{"compound": "gas-phase reaction [GaCl2(OAc)]2 → 2 GaCl2(OAc)", "method": "ωB97M-V//PBE0-D3(BJ)", "remark": "not checked against measurements", "Gibbs free energy change of the reaction at 298 K and 1 bar [kJ/mol]": 52, "Gibbs free energy change of the reaction at 500 K and 1 bar [kJ/mol]": 10, "Gibbs free energy change of the reaction at 700 K and 1 bar [kJ/mol]": -31}